At the GGA-PBE level, the (100) face of orthorhombic Ag-Sn compound Ag3Sn [Pmmn, no. 59] (4.8 Å film) shows a near-Fermi-level density of states (DOS, window half-width ≈ 0.2 eV) of 0.464 states/eV per atom. According to DFT-LDA, the (10-10) face of hexagonal mercury sulfide HgS [P63mc, no. 186] (3.6 Å film) (remark: doubtful: it includes the strain energy of another functional's geometry) has a specific surface energy of 0.45 J/m2. At the GGA-PBE level, a neutral silicon monovacancy (V_{Si}) in cubic nickel ruthenium silicide Ni3RuSi8 [Pm-3m, no. 221] (24-atom cell, from the pure elements) shows a formation enthalpy of 1.64 eV. According to GGA-PBE, a neutral cadmium monovacancy (V_{Cd}) in monoclinic cadmium manganese oxide CdMnO2 [C2/m, no. 12] (32-atom cell) has a mean radial displacement of the defect's first coordination shell (positive outward) of 0.265 Å and a largest displacement of a host atom of 0.356 Å. According to SCAN, cubic magnesium cobalt sulfide MgCo2S4 [Fd-3m, no. 227] has a volume of 16.5 Å³ per atom. According to GGA-PBE, hexagonal hafnium carbide HfC [P63/mmc, no. 194] has a near-Fermi-level density of states (DOS, window half-width ≈ 0.4 eV) of 0.096 states/eV per atom. At the GGA-PBE level, trigonal ordered Hf1.5Ti0.5SiC3 [P31m, no. 157] shows a harmonic mean of the directional hole effective masses of 0.620 m₀. At the RPBE level, the (010) face of orthorhombic Fe-Co-Ni compound Fe3Co2Ni [Cmmm, no. 65] (5.8 Å film) shows an E_vac − EF of 4.30 eV. At the GGA-PBE level, the (010) face of alpha-SnS (4.0 Å film) shows a specific surface energy of 0.23 J/m2. According to SevenNet-0 (machine-learned potential), orthorhombic Ru-Ir compound Ru3Ir5 [Amm2, no. 38] has a formation energy from the elements of -0.04 eV per atom. According to r²SCAN, an aluminum dopant on a silicon site (Al_{Si}) (site 4 of 5) in trigonal tin silicide SnSi5 [P-3m1, no. 164] (1 in 30) has a substitution energy of 0.36 eV. According to DFT-LDA, a freestanding sheet of orthorhombic BN [Fmm2, no. 42] (3 layers) has a valence band maximum below the vacuum level of 6.00 eV.